Simulation summary

r²SCAN+rVV10 predicts that the band of the O-H stretch of OH bonded to La (2 modes per cell) at the reacting site before the step La-O-H* + Hf(NMe2)4 → La-O-Hf(NMe2)3* + HNMe2 (earlier: LaCp3 binds at O-H and loses Cp as CpH, then H2O replaces the grafted group's Cp with OH, releasing CpH (twice)) on hydroxylated α-cristobalite SiO2(101) (single silanols, 4.9 OH/nm²) (1.6 nm² cell) (remark: other bonds also changed, which the equation doesn't show) has a d_avg of the bonds involved in the stretching mode of 0.958 Å and an axial component of the bond's Cartesian interatomic force constant of 51.4 eV/Å².